Calculated properties

compound; system; method; remark; solute segregation energy, referenced to a substitutional site in bulk Mo (negative values favour segregation) [eV]
Hf at the Σ17 (530)/[001] STGB of body-centered cubic Mo; solute on the Mo site 3.6 Å away from the interface plane, boundary area of 0.87 nm² per solute atom; r²SCAN; this method missed its lab check; 0.25